formula & system & method & remark & +3/+1 CTL referenced to the VBM of amorphous ZrO$_{2}$ [eV] \\
\hline
O vacancy with added F near the amorphous ZrO$_{2}$/amorphous Al$_{2}$O$_{3}$ interface & within non-crystalline Al$_{2}$O$_{3}$, 5.2 Å from interface no. 1 & DFT-HSE06 & one site in one model; the glass itself may hold the carrier; a nearby site is lower; a lower state of another sort isn't counted; involves a charge at which the stack's own anions bond to each other; this method missed its lab check & 0.82 \\